PBEsol ΔSCF on r²SCAN+rVV10 geometries run on amorphous InGaZnO4 with a surface OH density of 6.9 nm⁻², surface Ga atom (bonded to 3 O, and to O of the adsorbate; 1.3 Å below the adsorbate-free surface's top heavy atom) beside reacted hexafluoroacetylacetone (enol) (split into C5HF6O2 (on Ga) and H (on O)), surface concentration Γ = 0.86 nm⁻² (remark: its lab check passed, but had no case like this; one small patch, and a learned potential made the glass; the surface is metastable, as it has a lower form; its calibration, in a metal, may not carry over; other products may be lower) finished: Ga 2p3/2 core ionization energy (relative to the vacuum level of the surface with no adsorbate, calibrated using one experimental peak) = 1122.37 eV
transition-state theory on optB88-vdW//r²SCAN+rVV10 run on bare Ru(0001), tricarbonyl(2,3-dimethylbutadiene)ruthenium adsorbed, 1.01 nm² cell (remark: not checked against measurements) finished: molecular desorption activation energy from the local Arrhenius slope at 250 °C = 3.21 eV, 150 °C rate constant for desorption as the intact molecule, as log10(k/s⁻¹) = -17.4, 250 °C rate constant for desorption as the intact molecule, as log10(k/s⁻¹) = -10.1, 350 °C rate constant for desorption as the intact molecule, as log10(k/s⁻¹) = -5.1, 450 °C rate constant for desorption as the intact molecule, as log10(k/s⁻¹) = -1.6
LAK run on nickel tin phosphide Ni2SnP (Pnma, no. 62), r2SCAN-optimized geometry with lattice parameters b < c < a finished: areal ballistic conductance for transport normal to the (001) plane = 0.335 ×10¹⁵ S/m², areal ballistic conductance for transport normal to the (100) plane = 0.388 ×10¹⁵ S/m², areal ballistic conductance for transport normal to the (010) plane = 0.607 ×10¹⁵ S/m², areal ballistic conductance for transport normal to the (110) plane = 0.616 ×10¹⁵ S/m², areal ballistic conductance for transport normal to the (101) plane = 0.347 ×10¹⁵ S/m², areal ballistic conductance for transport normal to the (011) plane = 0.565 ×10¹⁵ S/m²
CCSD(T)//ωB97X-D3(BJ) run on gas-phase dissociative electron attachment e⁻ + NtBu → (CH3)2CN + CH3⁻, parent molecule: tert-butylnitrene (remark: not checked against measurements) finished: minimum energy thermochemically required for the reaction at 0 K = 0.70 eV
optB88-vdW//rev-vdW-DF2 run on H loss from adsorbed C2H2 to give CHC* and H* on the Al/Ni termination of NiAl(110) after preadsorption of 3.2 I atoms nm⁻², A = 0.94 nm² (remark: the same calculation in rev-vdW-DF2 missed its lab check on clean surfaces' barriers; the barrier may be too high, as the path starts above the reactants' lowest state) finished: barrier height from the adsorbed reactant to the transition state = 1.55 eV, reverse activation barrier from the separately adsorbed products = 0.96 eV, change in transition-state energy from the clean surface, with both energies relative to the gas = -0.03 eV
HSE06 on r²SCAN geometries run on a-In–Ga–Zn–O with cation ratio In:Ga:Zn = 1:2:1, Zn atom (bonded to 4 O; 3.86 Å from the defect) at an O vacancy holding one H (charge +1; as H on metal; the missing O was bonded to 3 Ga; nearest metals Ga at 1.9 Å, Ga at 2.3 Å, Ga at 2.3 Å, Zn at 2.5 Å and Ga at 3.4 Å) (remark: such values missed their lab check; a learned potential made the glass) finished: ⁶⁷Zn NQCC (C_Q) = 26.9 MHz
r²SCAN with semicore states run on a-In–Ga–Zn–O with cation ratio In:Ga:Zn = 2:1:2, O atom (bonded to 2 In and 2 Zn at 1.97 to 2.29 Å), quenched, defect-free, sample ID 4 (remark: such values missed their lab check; a learned potential made the glass) finished: ¹⁷O NMR quadrupolar coupling parameter C_Q = 2.45 MHz
r²SCAN+rVV10 run on hydroxylated α-cristobalite SiO2(101) with 4.9 single silanols per nm², etch step (*NH)(*O)2SiF + HF(g) + HF(g) → (*O)2SiF2···*NH2 + HF(g) (HF adding across the Si-N back bond, with a second HF as the proton's relay; NH in place of one of the site's O neighbours), cell area 1.63 nm² finished: length of the newly formed Si-F bond in the product = 1.61 Å, length of the newly formed N-H bond in the product = 1.02 Å